First-principles data

Formula & Case & Functional & d$_{min}$(Mo–OH) [Å] & Longest Mo–OH bond length [Å] & Mo–O(water) bond distance [Å] \\
\hline
aqueous [Mo(OH)5(H2O)]⁻ & distorted octahedral, triplet & B3LYP-D4/C-PCM with no outer waters & 1.937 & 2.077 & 2.343 \\